Computed values

Within rev-vdW-DF2, CH$_{3}$(ads) on Ir(100) (periodic surface cell of 1.19 square nanometres) (remark: at best metastable in rev-vdW-DF2; a forced packing, past saturation; lies above a mixture of thinner and denser layers in rev-vdW-DF2) is found to have an average adsorption energy per adsorbate at a coverage of 12.6 nm⁻² (negative if bound) of -1.46 eV.
Within r2SCAN+rVV10//rev-vdW-DF2, an adlayer of CH$_{3}$ on Al/Cu-terminated θ-CuAl$_{2}$(101) (periodic surface cell of 1.41 square nanometres) (remark: not checked against measurements; at best metastable in rev-vdW-DF2) is found to have an average adsorption energy per adsorbate at a coverage of 8.5 nm⁻² (negative if bound) of -1.86 eV and an average adsorption energy per adsorbate at a coverage of 9.9 nm⁻² (negative if bound) of -1.73 eV.